When W6RuC7 (P-6m2) (species: Ni, start: crystal) is calculated with PBEsol (remark: the crystal is unstable), the energy released upon reaction with solid Ni is 0.11 eV per Ni atom.
When MoAl5O9 (P-3, trigonal) is calculated with r2SCAN (remark: the crystal is unstable), the energy released upon reaction with solid Ni is 0.45 eV per Ni atom.